1. CaSn2O3 (Pnma): DD-r2SCANH calculated max. energy gap near E_F 2.644 eV, calculated electronic gap between occupied and empty levels 2.644 eV
2. Hf2TiNi4Si4 (Immm), neutral vacant nickel site, 33-atom host supercell: HSE06 near-Fermi-level density of states (DOS, window half-width ≈ 0.4 eV) 0.260 states/eV per atom
3. Ta2NiPd3Au2 (C222): PBEsol bulk modulus K 231 GPa
4. Pt3Ni4 (Immm), (010) facet, 8.9 Å slab: BEEF-vdW magnetic moment per atom 0.59 Bohr magnetons per atom
5. CrAlSe3 (P2_1/m), 2D form, 2 layers thick: TASK E_vac − E_VBM 6.01 eV
6. Ni3AgAl4 (P4/mmm), (110) facet, 10.2 Å slab: HSE06 (remark: doubtful: it includes the strain energy of another functional's geometry) specific surface energy 1.51 J/m2
7. MgGaNO (Pca2_1): HSE06 calculated E_g 3.42 eV
8. CsRbInBr5 (Pmmm): LDA (remark: doubtful: it includes the strain energy of another functional's geometry) formation energy per atom -1.57 eV/atom
9. Mg3In2O6 (R3m), lead dopant on an indium site (5-fold site), 1 of 6 replaced: r2SCAN+rVV10 (remark: doubtful: the moment doesn't fit the electron count, so bands are partly filled on this k-mesh) total magnetization of the cell 0.875 μ_B, maximum site-projected spin moment 0.170 μ_B
10. CaSc2Cu9 (C2/m), neutral Sc vacancy, 36-atom cell, from the pure elements: r2SCAN defect formation enthalpy ΔH_f 1.81 eV
11. BaAl2Ti2O8 (P-3), (10-11) facet, 8.2 Å slab: HSEsol+SOC calculated min. direct gap 5.756 eV
12. rutile VO2 (P4_2/mnm): PBEsol near-Fermi-level density of states (DOS, window half-width ≈ 0.2 eV) 0.502 states/eV per atom, spin polarisation in the vicinity of the Fermi level 81.84 %, maximum site-projected spin moment 0.860 μ_B